DFT results

* CaHf$_{4}$S$_{8}$ (R-3m), Vac$_{S}$[0] defect (3-fold site), 26-atom cell, from the pure elements: SevenNet-l3i5 (machine-learned potential) energy of formation 4.06 eV